DFT results

Within RPBE on rescaled r2SCAN geometries, (111) cleavage through a layer of substitutional As on Rh sites in rhodium (space group Fm3̄m) (4.0 As per nm² or 1 per 4 primitive cells of the plane, neutral cell, cut between atomic planes 2.19 Å apart) (remark: not checked against measurements) is found to have a W_sep(with As) − W_sep(pure) per As atom for rigid cleavage of -1.15 eV, a critical stress σ_c for rigid cleavage, estimated at the r²SCAN peak-stress opening of 24.3 GPa and a relative change in cohesive strength vs. the pure crystal (estimated at the r2SCAN peak-stress separation) of -18.4 %.